At the r²SCAN+rVV10 level, the (101̄0)-plane 180° domain wall of wz-ZnO (zigzag inversion domain boundary of IDB* type, (0001) biaxial strain of +2%) (remark: this method missed its lab check) shows a domain-wall expansion (wall-normal) of 6 pm.